Simulation summary

r2SCAN meta-GGA predicts that an In atom (bonded to 5 O and 1 H; to 5 O without the defect; 1.93 Å from the defect) at interstitial H (charge -1; as H on metal; nearest metals Zn at 1.6 Å, In at 1.9 Å, Zn at 2.6 Å, Ga at 3.0 Å and In at 3.3 Å) in InGaZnO4 in the amorphous phase (remark: such values missed their lab check, which had only other elements; a learned potential made the glass; usually not the lowest form at this charge) has a quadrupole coupling constant C_Q of ¹¹⁵In of -120 MHz and an electric field gradient asymmetry parameter of 0.32.